Hf2RhN2 in I4/mmm; DFT-r2SCAN; wavelength at the reflectance minimum 460 nm; reflectivity at the dip wavelength 25 %
MoZr5 in P4/mmm; DFT-r2SCAN; wavelength at the reflectance minimum 520 nm; reflectivity at the dip wavelength 48 %